{"formula": "ZrCu₂Zn", "sg": "#225", "xc": "r²SCAN+rVV10", "theoretical density [g/cm^3]": 8.15, "formation energy with respect to competing phases [meV/atom]": -2, "crystal binding energy relative to isolated atoms [eV/atom]": 4.23, "DOS at EF [per eV per atom]": 0.30}
{"formula": "Ce₂SbTe", "sg": "#123", "xc": "r²SCAN+rVV10", "theoretical density [g/cm^3]": 6.61, "formation energy with respect to competing phases [meV/atom]": 0, "crystal binding energy relative to isolated atoms [eV/atom]": 5.06, "DOS at EF [per eV per atom]": 0.62}
{"formula": "Ga₃₂As₃₁N", "sg": "#215", "case": "ISPIN = 1", "xc": "r2SCAN", "theoretical density [g/cm^3]": 5.31, "crystal binding energy relative to isolated atoms [eV/atom]": 3.32}
{"formula": "Ta2OsB2", "sg": "P4/mnc", "xc": "r²SCAN+rVV10", "theoretical density [g/cm^3]": 16.16, "formation energy with respect to competing phases [meV/atom]": 10, "crystal binding energy relative to isolated atoms [eV/atom]": 8.30, "DOS at EF [per eV per atom]": 0.38}